Simulation summary

[r2SCAN on r2SCAN+rVV10 geometries] dried amorphous SiO2, with strained, exposed Si and 1.4 free OH per nm², O atom (bonded to C, and to Si of the surface) of intact adsorbed acetone, coverage 0.69 per nm² (remark: one small patch, and a learned potential made the glass; the surface is metastable, as it has a lower form; at best metastable, as a reacted form is lower; less sure, as electrons probably drifted into a level that the hole pulls down): Bader charge of O (with the core hole, counting its charge) = -0.76 e, adsorbate's gain of Bader electrons with the core hole (which overstates the charge transfer) = 0.16